ZrTiNi2Ge4 in P4mm / MACE-MPA-0 (machine-learned potential) / cell volume per atom 15.6 Å³ per atom